Compound  Symmetry  Case  Method  Remark  Result
monoclinic strontium hafnium sulfide (Sr$_{2}$Hf$_{3}$S$_{8}$)  C2/m, No. 12  -  r2SCAN  without LO-TO splitting  highest-frequency Γ mode without LO–TO splitting 359 cm^-1
K2GeH6  Fm-3m  on the lattice of K2SiH6  HSE06  -  mean nearest-neighbor separation 1.927 Å; mean bond length between the Ge site and its 6 nearest neighbours 1.685 Å
rhombohedral calcium bismuth zirconium oxide (CaBi$_{2}$ZrO$_{6}$)  R-3, No. 148  -  SCAN+rVV10  -  formation enthalpy -2.40 eV atom⁻¹
orthorhombic potassium copper selenide (KCuSe)  Cmcm, No. 63  in the KCuS lattice  HSE06  -  theoretical smallest valence-to-conduction band gap at the same k-point 3.027 eV
orthorhombic zinc vanadium oxide (ZnV$_{2}$O$_{6}$)  Amm2, No. 38  P = 2 GPa  PBEsol  -  lowest Γ-point phonon frequency excluding acoustic modes (imaginary reported as negative) 14.97 cm^-1; average high-frequency dielectric constant 4.170; direction-averaged n(0) 2.042
LiBeAs  P4/nmm  +1.5% biaxial strain in the (100) plane  PET-OMat-S (machine-learned potential)  -  κ$_{l}$,avg (300 K) 6.108 W/mK; lattice thermal conductivity perpendicular to the c axis at 300 K 7.735 W/mK; lattice thermal conductivity parallel to c (300 K) 2.853 W/mK; κ$_{l}$,avg (300 K, no isotope scattering) 6.118 W/mK
monoclinic calcium arsenide (CaAs$_{2}$)  P2$_{1}$/m, No. 11  -  PBEsol  -  bulk modulus B 50 GPa
rhombohedral ordered In$_{0.2}$Al$_{0.8}$As$_{0.8}$Sb$_{0.2}$  R3m, No. 160  in the InAl$_{4}$P$_{4}$Sb lattice  PET-OMat-S (machine-learned potential)  without LO-TO splitting  highest-frequency Γ mode without LO–TO splitting 400 cm^-1